First-principles data

Within optB88-vdW//r2SCAN+rVV10, H2 adsorbed on a full inhibitor layer of butanethiol (bound by BuSH → C4H9* + S* + ½ H2; 2.7 per nm²) on bare W(110) (1.48 nm² cell) (remark: r2SCAN+rVV10 missed its lab check on layers' densities and losses) is found to have a molecular adsorption energy, E(surface + molecule) − E(surface) − E(molecule) of -0.11 eV.